Calculated properties

* MoP (#187), isolated [0001] wire in vacuum, 0.76 nm in diameter,, 10 atoms/cell, cell formula Mo5P5: r²SCAN share of the bulk's bonds lost in the ideal cut (bonds of up to 2.94 Å) 27 %, share of undercoordinated atoms in the ideal cut 80 %
* LiNbO3 (R3c), LiNbO3-type structure, in tension along [0001], other stresses relaxed: r²SCAN (remark: past the first instability in r2SCAN) transverse strain (along [2-1-10], at 27.5% tensile strain) -2.1 %
* AlMe2Cl adsorbed on bare monoclinic ZrO2(-111), associative (non-dissociative) adsorption at 0.75 nm⁻²: rev-vdW-DF2//r²SCAN+rVV10 (remark: not checked against measurements) adsorption energy (against half a free [AlMe2Cl]2 molecule) -1.81 eV
* interstitial Mo in amorphous HfAl2O5, averaged over the lowest-energy site in each cell: HSE06 on r²SCAN geometries (remark: not checked against measurements; a learned potential made the glass) transition level above valence band (+5/+3) 2.40 eV, transition level above valence band (+3/+2) 3.43 eV, transition level above valence band (+2/0) 4.25 eV
* bixbyite In2O3 (#206), Y substitutional on In (YIn), charge +1, spin 1/2, on the In site with 6 O at a mean 2.19 Å, about C2 symmetry, nucleus: In with 6 O at 2.15 to 2.18 Å, 2.15 Å from the atom with the most spin: HSE quadrupole coupling eQVzz/h of ¹¹⁵In -79.5 MHz, field-gradient asymmetry η 0.56, net spin on the atom (in its Voronoi cell) -0.013 electrons, net s spin on the atom (in its PAW sphere) -0.010 electrons, net p spin on the atom (in its PAW sphere) -0.011 electrons, net d spin on the atom (in its PAW sphere) 0.003 electrons
* unmodified TiN (100) surface, ordered monolayer of the thiol C11H24OS (R-SH → RS* + ½ H2, R = 11-hydroxyundecyl), 2-molecule cell, 4.48 molecules/nm²: optB88-vdW on rev-vdW-DF2 geometries (remark: not checked against measurements) reaction energy per molecule (from the uncoated surface and the gas, negative if favourable) -2.63 eV
* splitting of SiI3CH2CHCH2* into CH2CHCH2* + SiI3* on the mixed nickel/silicon-terminated NiSi(111) surface: harmonic transition-state theory on RPBE//rev-vdW-DF2 log10 of the forward rate constant in s⁻¹ (200 °C) 1.0, log10 of the forward rate constant in s⁻¹ (300 °C) 3.4, log10 of the forward rate constant in s⁻¹ (400 °C) 5.0, log10 of the backward rate constant in s⁻¹ (300 °C, per site at unit coverages) -6.7, log10 of the reaction probability per collision from the gas (300 °C) -13.5
* the product complex of the gas-phase ligand exchange TiCpCl3 + AlH3 → TiHCpCl2 + AlH2Cl, singlet: PBE0-D3(BJ)//ωB97X-D3(BJ) (remark: not checked against measurements) enthalpy at 298 K relative to the separated reactants -138.5 kJ/mol
* methylated a-SiO2 (SiOCH model) with 2.8 Si-CH3 and 1.4 OH per nm², H2 adsorbed on a full inhibitor layer of butyl(dimethylamino)dimethylsilane (bound by SiMe2(nBu)(NMe2) + H* → SiC6H15* + C2H7N; 0.7 per nm²), 1.45 nm² surface unit cell, gas-phase pressure of 10 Pa: transition-state theory on rev-vdW-DF2//r²SCAN+rVV10 (remark: r2SCAN+rVV10 missed its lab check on layers' densities and losses; one patch of a glass that a learned potential made; the slab may have a lower form) log10 of the equilibrium fractional coverage by the intact molecule, ignoring reactions (250 °C) -5.9
* decomposition of adsorbed MoCl to Mo and Cl adatoms on the Si-terminated (10-11) face of hexagonal-phase MoSi2: harmonic transition-state theory on rev-vdW-DF2 (remark: this method missed its lab check on barriers) log10 of the forward rate constant in s⁻¹ (200 °C) -1.5, log10 of the forward rate constant in s⁻¹ (300 °C) 0.9, log10 of the forward rate constant in s⁻¹ (400 °C) 2.7, log10 of the backward rate constant in s⁻¹ (300 °C, per site at unit coverages) 7.8
* amorphous In-Ga-Zn-O (In:Ga:Zn = 2:1:1), O atom (bonded to 3 In and 1 Ga at 1.99 to 2.44 Å), melt-quench model no. 3, without defects: r²SCAN with semicore states (remark: such values missed their lab check; a learned potential made the glass) quadrupole coupling C_Q of ¹⁷O -2.54 MHz
* gaseous GaCl(NMe3), name: chloro(trimethylamine)gallium: ωB97X-D3(BJ) zero-point energy 3.371 eV